{"formula": "PtSe2 monolayer on a polar single-layer CuBiP2Se6 substrate", "case": "√3×√3 overlayer rotated by 30° on a 1×1 polar layer strained to match it, the polar layer's out-of-plane polarization pointing away from PtSe2, which sits on the face lacking Cu", "xc": "rev-vdW-DF2", "remark": "not checked against measurements", "conduction band offset (PtSe2's edge minus the polar layer's) [eV]": 0.113, "conduction band edge of PtSe2 relative to the vacuum below the polar layer [eV]": -4.175}